DFT results

crystal	symmetry	functional	450 nm reflectance [%]	550 nm reflectance [%]	633 nm reflectance [%]	650 nm reflectance [%]
Y4GeSi3	Pmm2	r2SCAN	45	40	42	42
tetragonal SV₂	P4/nmm	r2SCAN+rVV10	48	49	50	50
Y5CuAu4	P4/mmm	r2SCAN	31	35	50	56
monoclinic AgHfRbSSeTe	P2₁/m	r2SCAN+rVV10	35	30	27	27
ScPd4Sn	C2/m	r2SCAN	45	51	57	58
tetragonal AlHfZnZr	I4̄m2	r2SCAN	46	50	52	52
tetragonal AgAuCuPd	P4mm	r2SCAN	55	63	68	68
orthorhombic CaMgPt₂	Pmmm	r2SCAN	60	67	70	71
monoclinic Ca₂GaN	P2₁/m	r2SCAN	33	34	36	38
rhombohedral CSe₃Te₃Y₈	R3̄m	r2SCAN+rVV10	24	35	44	46
IrCuGa	P-6m2	r2SCAN	44	51	55	56
CoRu3As8	P2/m	r2SCAN	48	46	45	45
tetragonal BiIn₂Sc₅	I4/mcm	r2SCAN	43	46	51	51
La4GeBi2Se	P2/m	r2SCAN+rVV10	35	34	32	33
pyrite-type palladium diantimonide	-	r2SCAN	64	63	64	63
triclinic AuGaSb	P1̄	r2SCAN	72	73	74	74
orthorhombic TiTe₃ (titanium tritelluride)	Cmcm	r2SCAN+rVV10	54	47	43	44
hexagonal Ga₃Ge₂RhY₃	P6̄2m	r2SCAN	54	50	53	54
cubic Ba₄Sb₃	I4̄3d	r2SCAN+rVV10	31	34	34	32
Mo3Rh3Pt2	Pmmm	r2SCAN	68	69	69	69
orthorhombic GeSe₃Y₄	Cmmm	r2SCAN	27	28	25	24
orthorhombic Ni₄Si₄Y₃	Immm	r2SCAN	48	45	48	48
Zr3CSb	Cmcm	r2SCAN	40	46	49	50
Pd5InSn	P4/mmm	r2SCAN	58	65	69	69
hexagonal Fe₃IrTa₂	P6₃/mmc	r2SCAN	53	60	60	60
tetragonal Co₉V₂Zn	P4/mmm	r2SCAN	62	66	68	68
Sr3Sn4Bi	I4/mcm	r2SCAN	50	53	56	56
hexagonal Al₃Ni₂RhZr₃	P6̄2m	r2SCAN	54	58	58	59
tetragonal B₂Rh₅SiZn₂	P4/mbm	r2SCAN	46	48	50	51
NbMo2Ge6	C222	r2SCAN	52	57	56	56
BaAgZn	P-6m2	r2SCAN	63	65	69	70
tetragonal AuNi₂Y₃	P4/mmm	r2SCAN	38	41	45	47